Formula & Space group & Theory & Mean distance from Cr to its 3 nearest neighbours [Å] \\
\hline
Hf$_{4}$Zr$_{2}$TiCrN$_{4}$ & Imm2 & DFT-r2SCAN & 2.078 \\